DFT results

Formula & Symmetry & System & Functional & Remark & Specific surface energy [J/m^2] & measured \\
\hline
Rb2PdAgF6 & I4/mmm & (100) slab, t_film = 12.2 Å & DFT (PBEsol) & - & 0.35 & - \\
Pb3Se2Te & P21/m & (010) slab, t_film = 8.8 Å & r2SCAN meta-GGA & doubtful: it includes the strain energy of another functional's geometry & 0.31 & - \\
polar orthorhombic ZrO2 & - & (100) slab, t_film = 5.3 Å & DFT-LDA & doubtful: it includes the strain energy of another functional's geometry & 1.55 & ZrO2 (monoclinic, P21/c): mean surface energy 3.4 J/m² (surface enthalpy, anhydrous surface, averaged over facets, calorimetry on nanoparticles) \\
Al3Sn & I4/mmm & (100) slab, t_film = 6.4 Å & DFT (PBEsol) & - & 0.71 & - \\